PET-MAD-S 1.6 (machine-learned potential) run on monoclinic ordered Sc₀.₅In₀.₅N [No. 12] finished: Hill-averaged shear modulus G_H = 118.5 GPa, Young's modulus (Voigt–Reuss–Hill average) = 295.2 GPa, Poisson's ratio from the Hill-averaged bulk and shear moduli = 0.246, longitudinal sound speed in the polycrystalline material = 7.337 km/s, aggregate shear-wave velocity V_S = 4.260 km/s, elastic Debye temperature θ_D = 615.7 K
GGA-PBEsol run on Pb2SbTaO6 [Amm2] finished: calculated minimum vertical band gap = 0.980 eV
optB88-vdW run on trigonal S3 Se3 Sn2 Ta1 [No. 156], P = 1 GPa finished: density of states within about 0.2 eV of the Fermi energy = 0.279 states/eV per atom
GGA-PBEsol run on rhombohedral C1 N1 Zr2 [No. 166], -1% (0001) biaxial strain finished: a-axis lattice constant = 3.231 Å, unit-cell parameter c = 16.10 Å, volumetric mass density = 7.134 g cm⁻³, mean nearest-neighbour (NN) spacing = 2.295 Å, minimum distance from N to its nearest neighbors = 2.305 Å, first-shell N bond distance (max.) = 2.305 Å
SevenNet-l3i5 (machine-learned potential) run on hexagonal Ag1 Co1 [No. 187] finished: lowest q = 0 optical phonon frequency ν_opt (minus sign if imaginary) = 90.72 cm⁻¹
RPBE run on hexagonal C2 Hf1 Ta1 [No. 187] finished: density of states within about 0.2 eV of the Fermi energy = 0.546 states/eV per atom, Fermi-surface average of v_F = 4.045 10⁵ m/s
GGA-PBE run on Pb5S2SeTe2 [I4mm] finished: hole conductivity effective mass (directional harmonic mean) = 0.342 m0
r²SCAN run on tetragonal Al2 Ni1 Ru1 [No. 123], uniaxial [001] strain of -0.8% finished: volume per atom = 12.5 Å³ per atom